First-principles data

| crystal | system | functional | remark | smallest bond length d(S–F) [angstrom] | longest S–F bond length [angstrom] | Δz above the uppermost heavy atom of the adsorbate-free surface [angstrom] |
|---|---|---|---|---|---|---|
| (100) surface of Si₀.₅Ge₀.₅ with each dimer capped by OH at silicon and H at germanium, the groups alternating sides along the row | S atom (in F4S, which has no bond to the surface; bonded to 4 F) of reacted SF6 (split into F4S (with no bond to the surface) and 2 × F (on Si)), surface coverage 0.82 nm⁻² | r²SCAN+rVV10 | one random arrangement of the alloy; other products may be lower | 1.56 | 1.75 | 1.6 |